First-principles data

Q: What does DFT-r2SCAN give for a neutral Cu monovacancy in Cu4Li2S3 in C2/m, no. 12?
A: The vacancy-induced change in total magnetic moment is 0.00 μ_B.

Task: estimate the DFT-r2SCAN result for pectolite (Ca2HNaO9Si3).
Answer: E_f -2.94 eV per atom